{"compound": "rhombohedral ordered CdHf₀.₅Ti₀.₅O₃", "space_group": "R3, rhombohedral", "method": "LDA+U", "remark": "doubtful: it includes the strain energy of another functional's geometry", "energy relative to the composition-weighted average of CdHfO₃ and CdTiO₃ in their R3̄ forms [meV atom⁻¹]": 2.891}